DFT results

crystal & space group & case & functional & remark & result \\
\hline
HfN & Fm-3m & interstitial Au atom (Au$_{\mathrm{i}}$) & DFT-r2SCAN & not checked against measurements; it pushes an atom of N off its site & solution energy (against bulk Au) 10.38 eV \\
homogeneous gas reaction NbF$_{5}$ + SiH$_{2}$ → Nb(SiH$_{2}$F)F$_{4}$ (bond insertion) & - & - & ωB97X-D3(BJ) & - & reaction entropy at 298 K and 1 bar -138.5 J/(mol K); zero-point contribution to the reaction enthalpy 16.1 kJ/mol \\
Sn(NEtMe)4 adsorbed on α-cristobalite SiO2(101) with 4.9 single silanols per nm² & - & coverage 0.61 per nm², intact & HSE06-D3//r2SCAN+rVV10 & the same calculation in r2SCAN+rVV10 missed its lab check & adsorption energy (negative if bound) -1.49 eV \\
N on O's site in a stack of orthorhombic Hf0.5Zr0.5O2 between W(001) electrodes & - & 9.0 Å from the electrode's outer plane at interface 2, in the orthorhombic Hf0.5Zr0.5O2, at a site bonded to 1 Hf + 2 Zr, 7.5×10¹³ per cm² & DFT-r2SCAN & one site in one model & charge state at the electrode's Fermi level -1 e; number of Bader electrons that the electrode gains from the defect -0.20; Bader charge of the N atom -1.66 e; length of the N atom's shortest bond, to Zr 2.01 Å \\
loss of one H atom from adsorbed CH$_{3}$CNHCH$_{2}$ to the Ru(0001) surface, leaving CH$_{3}$CNHCH* and H* & - & - & harmonic transition-state theory on r2SCAN+rVV10//rev-vdW-DF2 & the same calculation in rev-vdW-DF2 missed its lab check on barriers & log10 of the forward rate constant in s⁻¹ (200 °C) 9.9; log10 of the forward rate constant in s⁻¹ (300 °C) 10.6; log10 of the forward rate constant in s⁻¹ (400 °C) 11.1; log10 of the backward rate constant in s⁻¹ (300 °C, per site at unit coverages) 7.4 \\
(Be, Sn)-codoped w-AlN with Be on 16.7% and Sn on 16.7% of cation sites & - & stress-free, one quasi-random Al32Be8Sn8N48 cell & DFT (LDA) & the same calculation in r2SCAN+rVV10 missed its lab check & optical permittivity perpendicular to c 5.13; optical permittivity along c 5.40 \\
gas-phase addition of SiH4 to WO2Cl2 to form WH(O)(SiH3O)Cl2 & - & - & ωB97M-V//ωB97X-D3(BJ) & not checked against measurements & activation enthalpy at 298 K (from separated reactants, singlet path) 64.5 kJ/mol \\
H-covered Si(110) surface, apart from the reacting sites & - & reaction SiH2Cl2(g) → SiHCl2* + H* (dissociative adsorption) at two bonded surface atoms (bare Si and bare Si), 1.25 nm² cell & HSE06-D3(BJ)//r2SCAN+rVV10 with a ωB97M-V cluster correction & r2SCAN+rVV10 missed its lab check on barriers & activation barrier (from the adsorbed state) 0.40 eV; transition-state energy (relative to the separated reactants) -0.07 eV; reverse barrier 2.42 eV; overall barrier (largest rise from any state to a later one) 0.40 eV \\
(21-30) 180° domain wall in wurtzite CuBr & - & an IDB* with a kink every 2½ cells, whose step moves those kinks, at +3% biaxial strain across the polar axis & HSE06 on r2SCAN+rVV10 geometries & not checked against measurements; small changes of the gap are unreliable & theoretical band gap (of a single domain, on the supercell's k-mesh) 2.17 eV; theoretical band gap (with the walls, on the supercell's k-mesh) 2.16 eV; valence band edge relative to a single domain's -0.04 eV; conduction band edge relative to a single domain's -0.05 eV \\
amorphous In-Ga-Zn oxide (In:Ga:Zn = 3:2:1) & - & Ga atom (neighbours O at 1.83, 1.90, 1.95 and 2.32 Å; nearest metal Zn at 2.48 Å; 1.93 Å from the defect) with the most spin in its sphere at an O vacancy (charge +1; the missing O was bonded to 1 In, 1 Ga and 2 Zn; nearest metals Ga at 1.9 Å, Zn at 2.2 Å, Zn at 2.2 Å, In at 2.4 Å and In at 3.5 Å) & LAK on r2SCAN geometries & not checked against measurements; a learned potential made the glass; it may ionize in a larger cell; the isotropic part lacks core polarization; this form is never the stable one in HSE06 & isotropic ⁶⁹Ga hyperfine coupling 1256 MHz; principal ⁶⁹Ga hyperfine value (smallest in size) 1191 MHz; principal ⁶⁹Ga hyperfine value (middle in size) 1196 MHz; principal ⁶⁹Ga hyperfine value (largest in size) 1380 MHz \\
non-crystalline In-Zn oxide of metal composition In:Zn = 1:3 & - & O atom (bonded to 1 In and 3 Zn; 3.79 Å from the defect) at an O vacancy (charge +2; the missing O was bonded to 2 In and 2 Zn; nearest metals In at 1.6 Å, Zn at 2.8 Å, In at 2.8 Å, Zn at 3.2 Å and Zn at 3.2 Å) & DFT-r2SCAN & not checked against measurements; a learned potential made the glass; includes a lasting rearrangement of the glass; without the cell's charged background, about 0.2 eV higher per unit of positive charge; with the core hole its sign may differ & initial-state O 1s binding-energy shift (relative to its element's mean in the defect-free film) 0.26 eV; initial-state O 1s binding-energy shift (relative to the same atom without the defect) 0.19 eV \\
ZnGaInO$_{4}$ & P2/m & substitutional vanadium impurity at the Ga site, with its cations ordered, net spin 1 μB at charge +1 and 2 μB at charge 0 & DFT-HSE06 & - & mass-weighted displacement ΔQ between the charge states (+1/0) 3.06 amu^½ Å; largest displacement of an atom between the charge states (+1/0) 0.30 Å \\
non-crystalline In-Zn oxide of metal composition In:Zn = 1:2 & - & Zn atom (bonded to 4 O; 3.00 Å from the defect) at an O vacancy holding two H (charge 0; as two H on metals; the missing O was bonded to 4 In; nearest metals In at 2.3 Å, In at 2.6 Å, In at 2.6 Å, In at 2.8 Å and Zn at 3.0 Å) & DFT-r2SCAN & not checked against measurements; a learned potential made the glass; with the core hole its sign may differ & initial-state Zn 1s binding-energy shift (relative to its element's mean in the defect-free film) -0.26 eV; initial-state Zn 1s binding-energy shift (relative to the same atom without the defect) -0.06 eV \\
gaseous La(iPrCp)2 & - & name: bis(isopropylcyclopentadienyl)lanthanum & binary-encounter-Bethe (BEB) theory on Hartree-Fock orbitals with an ωB97M-V threshold & not checked against measurements; Hartree-Fock's electronic state may differ from DFT's & peak total electron-impact ionization cross section 42.7 Å²; electron energy at the peak of the ionization cross section 70 eV \\
amorphous In-Ga-Zn-O (In:Ga:Zn = 2:1:2) & - & In atom (with a share of the trapped electrons; neighbours O at 2.16, 2.17, 2.20 and 2.25 Å; H at 2.32 Å; nearest metal In at 2.88 Å; 2.04 Å from the defect) at an O vacancy holding one H (charge -1; as H on metal; the missing O was bonded to 2 In, 1 Ga and 1 Zn; nearest metals Zn at 1.9 Å, In at 2.0 Å, In at 2.5 Å, Ga at 2.6 Å and Zn at 3.2 Å) & r2SCAN ΔSCF & not checked against measurements; a learned potential made the glass; metals trap two of the electrons, and in HSE06 such forms are almost never as stable as charge +1; without the cell's charged background, about 0.2 eV higher per unit of positive charge & core-level In 3d binding-energy shift (relative to its element's mean in the defect-free film) -0.03 eV \\
gas-phase reaction [AlMe2F]2 → 2 AlMe2F & - & - & ωB97M(2)//PBE0-D3(BJ) & - & dissociation enthalpy at 298 K 180.0 kJ/mol \\